* monoclinic ZrO2 in P21/c, Ti on Zr's site next to interstitial F, charge -2, spin 1/2, about C1 symmetry, nucleus: Zr with 7 O at 2.08 to 2.25 Å, 3.39 Å from the atom with the most spin: HSE06 (remark: hardly checked against measurements for such a metal; the isotropic part lacks core polarization) Zr-91 spin-dipolar hyperfine constant A_dip (A∥ = A_iso + 2A_dip) 0.28 MHz
* ordered Hf0.5Zr0.5O2 in Pc, pair made of Hf-site Si and Hf-site Si, polar orthorhombic phase, Hf and Zr in alternate (001) planes, charge +1, spin 1/2, about C1 symmetry, nucleus: Zr with 7 O at 2.09 to 2.29 Å, 3.7 Å from the atom with the most spin: r2SCAN on HSE06 geometries (remark: a lower, rearranged state exists; the isotropic part lacks core polarization; in a test radical the isotropic part was over 25% off the all-electron value) Zr-91 spin-dipolar hyperfine constant A_dip (A∥ = A_iso + 2A_dip) -0.33 MHz